When the band of the Si-O stretch of O bonded to Mg and Si (the higher in wavenumber of 2 such; one mode per cell) at the reacting site before the step Mg-O-H* + Hf(NMe2)4 → Mg-O-Hf(NMe2)3* + HNMe2 (earlier: MgCp2 binds at O-H and loses Cp as CpH, then H2O replaces the grafted group's Cp with OH, releasing CpH) on α-cristobalite SiO2(101) with 4.9 single silanols per nm² (1.6 nm² cell) is calculated with r²SCAN+rVV10 (remark: other bonds also changed, which the equation doesn't show), the mean length of the stretching bonds is 1.575 Å and the Cartesian force constant between the bond's two atoms (along the bond) is 35.7 eV/Å².